First-principles data

Formula, Space group, System, Theory, Remark, Result
HfSTe, P3m1, "isolated sheet, 1 layer", HSE12s, doubtful, CBM depth below vacuum 4.52 eV
Mo5Nb2Ti, I4/mmm, "point defect Cr_{Mo} (next to 2 Mo, 4 Nb and 2 Ti), 20% Cr", vdW-DF3-opt1, -, average DOS within approximately ±0.4 eV of the Fermi level 0.908 states/eV per atom
B3Nb2, Cmcm, "(001) facet, 9.3 Å film", vdW-DF-C09, -, average DOS within approximately ±0.2 eV of the Fermi level 0.309 states/eV per atom
AgAlS2, Pna21, "(100) surface, 16.4 Å film", optB88-vdW, -, CBM depth below vacuum 4.25 eV